## interstitial H near the interface of amorphous HfO2 on amorphous SiO2, 2.3 Å into the amorphous SiO2 from interface 2, bonded to 1 O at charge +1, bonded to 1 Si at charge -1, Fermi level at the VBM of amorphous HfO2, against H2 molecules
HISS results
remark: one site in one model; not converged with the cell's size; not checked against measurements
formation energy (q = -1): 4.58 eV

## the Si vacancy on Hf/Si-terminated CuAl2-type Hf2Si(101), ideal cut, lowest-energy termination
r2SCAN results
remark: not checked against measurements; uses lower magnetic states in which it wasn't relaxed; this ideal face wouldn't be stable in equilibrium
300 °C effective formation energy referred to the bulk crystal at stoichiometry: 1.58 eV

## 4H-carborundum, Tc_Si defect, lowest-energy configuration for each charge state
r2SCAN results
remark: not checked against measurements
lowest principal value of the elastic dipole tensor for q = +1, EF = E_VBM (positive = expansive): 3.2 eV
middle of the three eigenvalues of the elastic dipole P, charge state q = +1, Fermi level pinned at the VBM, P > 0 for expansion: 10.0 eV
maximum eigenvalue of the elastic dipole tensor Pij for q = +1 and EF = E_VBM (positive = expansive): 10.0 eV

## ZrO2 with the monoclinic P21/c structure, In acceptors on 12.5% of the cation sublattice, O-site vacancies (3.12%) providing charge compensation, 0 GPa, Zr28In4O62 quasirandom supercell, single configuration
HSE06 on r2SCAN+rVV10 geometries results
remark: not checked against measurements
highest occupied state relative to that of the ferroelectric Pca2_1 phase (anion alignment): -0.02 eV
anion-aligned conduction band edge, with the polar Pca21 phase's conduction band edge as zero: 0.10 eV

## (111)-oriented CoSi2 with a bare surface ending in the atomic planes Si, Co, Si, Cl atom (in Cl3Ta; bonded to Ta, and to Co and Si of the surface) of reacted TaCl5 (split into Cl3Ta (on Co and Si), Cl (on Si) and Cl (on Co and Si)), at a coverage of 0.91/nm²
r2SCAN on r2SCAN+rVV10 geometries results
remark: other products may be lower
initial-state Bader charge of Cl (no core hole): -0.63 e
atoms-in-molecules (AIM) charge on Cl with the core vacancy present and its charge counted: -0.11 e
adsorbate's uptake of Bader electrons in response to core ionisation (overstates the charge transfer): 0.65

## a-InGaZnO4 at a low density of 5.24 g/cm³, mean spectrum of 8 random O atoms, quenched, defect-free, sample ID 2, 1 eV broadening applied, energy calibrant: measured ZnO peak
LAK with a full core hole on r2SCAN geometries results
remark: not checked against measurements; a learned potential made the glass
σ_abs at the only O K-edge peak: 1.10 Mb

## amorphous SiO2 of ordinary density, built by bond switching, one CO molecule, at one cell's lowest site, centred 3.03 Å from the nearest atom of the undisturbed glass, closest contact O to O 2.96 Å, at rest
r2SCAN+rVV10 results
remark: the glass is a bond-switching model
Bader charge q_mol of the molecule: -0.01 e
intramolecular bond distance: 1.137 Å
max. glass-atom displacement: 0.14 Å
E_strain (glass): 0.02 eV

## vapor-phase elimination of atomic H from SiH(SiH3)2 to give Si(SiH3)2
CCSD(T)//ωB97X-D3(BJ) results
remark: not checked against measurements
0 K bond dissociation energy: 3.07 eV

## bare Cu(111), dichlorobis(cyclopentadienyl)hafnium adsorbed, 0.88 nm² cell
transition-state theory on r2SCAN+rVV10 results
activation energy of non-dissociative desorption at 250 °C (Arrhenius): 0.91 eV
log10 of the frequency factor for molecular desorption in s⁻¹ at 250 °C: 17.2
log10 k_des (k_des in s⁻¹) for desorption of the intact molecule at 150 °C: 6.4
log10 k_des (k_des in s⁻¹) for desorption of the intact molecule at 250 °C: 8.5
log10 k_des (k_des in s⁻¹) for desorption of the intact molecule at 350 °C: 9.9
log10 k_des (k_des in s⁻¹) for desorption of the intact molecule at 450 °C: 10.9

## gas-phase reaction [AlCl2(OtBu)]2 → 2 AlCl2(OtBu)
PBE0-D3(BJ) results
remark: not checked against measurements
enthalpy of dissociation at 298 K: 313.6 kJ/mol
reaction entropy change at 298 K, 1 bar: 231 J/(mol K)

## B3 aluminum monophosphide, F_P defect, relaxed off-site F configuration, +2 charge state
HSE06 results
smallest eigenvalue of the on-site force-constant matrix of F: 3.0 eV/Å²
on-site force constant of F along the intermediate principal axis: 3.9 eV/Å²
largest eigenvalue of the on-site force-constant matrix of F: 6.3 eV/Å²

## the reaction ZnF* + H* → Zn* + HF* on Rh(111)
harmonic transition-state theory on RPBE//rev-vdW-DF2 results
remark: the saddle is only one stage's, and another may be higher; DFT didn't follow the whole path
common logarithm of the rate constant of the forward reaction in s⁻¹ per site, at 200 °C and unit coverages: 2.2
common logarithm of the rate constant of the forward reaction in s⁻¹ per site, at 300 °C and unit coverages: 4.0
common logarithm of the rate constant of the forward reaction in s⁻¹ per site, at 400 °C and unit coverages: 5.3
log10(k_rev/s⁻¹) at 300 °C, per site at unit coverages: 10.4